Calculated properties

BaCuSi2O6 [I4/mmm] / r²SCAN / lowest optical phonon frequency ω_opt(Γ) -23 cm-1 / highest Γ-point phonon frequency without LO–TO splitting 1099 cm-1
BaCu3O4 [Cmmm] / r2SCAN+U / lowest optical phonon frequency ω_opt(Γ) 113 cm-1